First-principles data

- BaPdSi (P213), (001) surface, 10.0 Å film: DFT-PBEsol surface energy γ 1.03 J m-2
- Y3GeTe2 (Immm), (100) surface, 6.3 Å film: HISS WF 3.37 eV
- Cs₅CuSb₂(112̄0) surface (No. 166), 9.5 Å film: r2SCAN+rVV10 ionization energy 2.24 eV
- SrO(101̄1) surface (No. 194), 6.0 Å film: DFT (r2SCAN) surface energy γ 1.04 J m-2
- IrAl3 (P63/mmc), (0001) surface, 11.6 Å film: r2SCAN+rVV10 WF 3.74 eV
- WPt₄(110) surface (No. 87), 13.2 Å film: PET-MAD-S 1.6 (machine-learned potential) surface energy γ 2.35 J m-2
- W₄Se₂STe₅ (No. 8): optPBE-vdW (remark: doubtful: it includes the strain energy of another functional's geometry) formation energy per atom -0.24 eV atom⁻¹
- CaAl2O4 (P21/m), Fe substituting for Al (site 1 of 2), 1 in 8: DD-RSH-CAM calculated largest energy gap near the Fermi level 8.137 eV, calculated energy separation between the highest filled and lowest empty states 8.137 eV, total spin moment per cell 5 Bohr magnetons, highest spin moment of any atom 4.373 Bohr magnetons
- Y2Pd2Au (P4/mbm), (100) surface, 11.1 Å film: hybrid DFT (HSE06) calculated electronic band gap 0.00 eV
- quadruple perovskite SrFe4Cu3O12 (Im-3), Ag substituting for Cu, 1 in 6: hybrid DFT (HSE06) (remark: doubtful) total spin moment per cell 27.99 Bohr magnetons, highest spin moment of any atom 3.768 Bohr magnetons
- LaScO₃ (No. 11), neutral La-site vacancy (V(La)), 30-atom cell: HISS calculated energy separation between the highest filled and lowest empty states 2.902 eV, total spin moment per cell 3 Bohr magnetons, highest spin moment of any atom 0.851 Bohr magnetons
- TaNi2Ga (Fm-3m), (110) surface, 8.4 Å film: DFT (r2SCAN) WF 4.56 eV